First-principles data

Q: What does optB88-vdW//rev-vdW-DF2 give for the reaction CH3C(O)2CHC(CH3)O* → CH3C(O)2CHC(CH2)O* + H* on Rh(100) (remark: the same calculation in rev-vdW-DF2 missed its lab check)?
A: The activation energy from the adsorbed reactant is 0.27 eV.

Task: estimate the r2SCAN+rVV10//rev-vdW-DF2 result for the reaction iPr-amd* → CH3CH(CH3)NC(CH3)NC(CH3)CH3* + H* on Al/Cu-terminated θ-CuAl2(101) (iPr-amd: N,N'-diisopropylacetamidinate) (remark: the same calculation in rev-vdW-DF2 missed its lab check; the barrier may be too low, as DFT didn't follow the whole path).
Answer: activation energy from the adsorbed reactant 1.29 eV

Task: estimate the rev-vdW-DF2 result for dissociation of adsorbed ZrI2 into ZrI* and I* on Al-terminated ZrAl3(110) (D0₂₃ structure) (remark: this method missed its lab check).
Answer: activation energy from the adsorbed reactant 0.61 eV

Task: estimate the RPBE//rev-vdW-DF2 result for the dissociation of adsorbed H2O into OH* and H* on Ru(10-15) bearing 1.2 2,3-dimethyl-1,3-butadiene per nm² (1.69 nm² cell, dmbd: 2,3-dimethylbutadiene).
Answer: activation energy from the adsorbed reactant 0.63 eV and reverse activation energy relative to the separately adsorbed products 1.54 eV